At the r²SCAN molecular dynamics level, the recoil ejection of SiBr from the surface of initially bare Si(100), with buckled dimers (p(2×2)), then modified (added Br: 1.7 per nm²) (kick along the outward normal to the group SiBr as a whole, which has 3 Si-Si bonds to the surface and whose Si lies 2.08 Å below the highest atom, 1.18 nm² cell at 0 K, one trajectory after a recoil of 16.93 eV) shows a rise of the SiBr (at 77.82 fs) of 3.54 Å, a rise of the SiBr (at 91.34 fs) of 4.05 Å and a rise of the SiBr (at 104.44 fs) of 4.55 Å.